DFT results

Ca2O5I [C2, monoclinic]; r²SCAN+D3(BJ)-ATM; E_form: -1.90 eV per atom